formula	symmetry	functional	volume [Å³ per atom]
LaGa₃O₆	Pc, No. 7	DFT-PBEsol	11
Cu2SiTe2S	Cm	DFT (r2SCAN)	23